Calculated properties

Q: What does r2SCAN+rVV10 shifted to the HSE06 gap give for ZrAlBr7 [Pc]?
A: The refractive index at 589 nm at 29° to the c axis is 1.88, the refractive index at 589 nm in a direction 29° from the a axis is 1.93 and the index of refraction along b at a wavelength of 589 nm is 1.94.

Q: What does r2SCAN shifted to the HSE06 gap give for HgZnS2 [Pna21]?
A: The refractive index at 589 nm for light polarized along a is 2.72, the index of refraction along b at a wavelength of 589 nm is 2.77 and the real part of the refractive index for E ∥ c at 589 nm is 2.81.

Q: What does r2SCAN shifted to the HSE06 gap give for IrRb4O5 [I4]?
A: The ordinary-ray index of refraction at a wavelength of 589 nm is 2.17 and the real part of the refractive index for E ∥ c at 589 nm is 1.85.

Q: What does r2SCAN+rVV10 shifted to the HSE06 gap give for TmCaNaBr6 [P-31c]?
A: The ordinary-ray index of refraction at a wavelength of 589 nm is 1.83 and the real part of the refractive index for E ∥ c at 589 nm is 1.82.